coherent epitaxial film of Al0.25Ga0.75N on the (0001) surface of GaN, N atom (bonded to 1 Al at 1.90 Å and 3 Ga at 1.94 to 1.97 Å; 3.2 Å from the defect's centre; 1.6 Å into the Al0.25Ga0.75N from the interface at the N face (000-1) of GaN) at an N vacancy (charge +1; 1.6 Å into the Al0.25Ga0.75N from the interface at the N face (000-1) of GaN) in a stack
functional: HSE06 ΔSCF
remark: atoms' shifts narrowly missed their lab check; one small model of the interface; the alloy is an ordered stand-in; includes this model's interface dipole
core-level N 1s binding-energy shift (relative to the mean line inside the GaN without the defect): 0.28 eV

low-density non-crystalline InGaZnO4 (mass density 4.75 g/cm³), In atom (neighbours O at 2.05, 2.11, 2.19, 2.23 and 2.34 Å; H at 2.13 Å; nearest metal Zn at 3.01 Å; 2.13 Å from the defect) at an O vacancy holding one H (charge 0; as H on metal; the missing O was bonded to 2 In and 1 Zn; nearest metals In at 2.1 Å, Zn at 2.2 Å, In at 2.4 Å, Ga at 3.1 Å and Ga at 3.8 Å)
functional: LAK on r2SCAN geometries
remark: a learned potential made the glass; it may ionize in a larger cell; this form is never the stable one in HSE06
net s spin on the atom (in its PAW sphere): 0.005 electrons
net p spin on the atom (in its PAW sphere): 0.006 electrons
net d spin on the atom (in its PAW sphere): 0.002 electrons

the reaction AlI3* → AlI2* + I* on Al-terminated γ-TiAl(110) precovered with 17.5 Al per nm², 1.37 nm² cell
functional: RPBE//rev-vdW-DF2
remark: the clean surface's value is doubtful
energy of the transition state less that on the clean surface, both relative to the gas: 0.68 eV

HfZrO4 (Pc, No. 7), Al_Zr-H_i, polar orthorhombic phase, Hf and Zr in alternate (001) planes, charge -1, spin 1/2, about C1 symmetry, nucleus: Zr with 7 O at 2.09 to 2.48 Å, with the most spin
functional: HSE
remark: not checked against measurements; this charge is never the stable one
quadrupole coupling eQVzz/h of ⁹¹Zr: 21.1 MHz
field-gradient asymmetry η: 0.51